First-principles data

titanium vanadium tantalum carbide (TiVTa2C4) (P2/m) | HSE06 | calculated E_g: 0.00 eV
As4BeGe2Zn (I-4), uniaxial strain ∥ [110]: -1% | HSE06 | calculated lowest direct bandgap: 1.533 eV | elastic strain energy: 0.866 meV/atom | uniaxial stress (+ tensile, − compressive): -1.315 GPa